When CC(O)CHC(CF₃)O* → CHC(CF₃)O* + CCO* on Ru(0001) is calculated with harmonic transition-state theory on optB88-vdW//rev-vdW-DF2 (remark: the same calculation in rev-vdW-DF2 missed its lab check on barriers), the log10 of the forward rate constant in s⁻¹ (200 °C) is 9.1, the log10 of the forward rate constant in s⁻¹ (300 °C) is 10.0, the log10 of the forward rate constant in s⁻¹ (400 °C) is 10.7 and the log10 of the backward rate constant in s⁻¹ (300 °C, per site at unit coverages) is 3.6.